DFT results

| compound | symmetry | method | room-temperature resistivity [μΩ·cm] |
|---|---|---|---|
| Au4 Ba1 K1 | P6/mmm | r²SCAN | 20 |